First-principles data

Compound & Case & Theory & Energy of molecular adsorption, with negative values meaning bound [eV] \\
\hline
bare Cu(111) & iodoethane adsorbed, 0.88 nm² cell & r2SCAN+rVV10 & -0.87 \\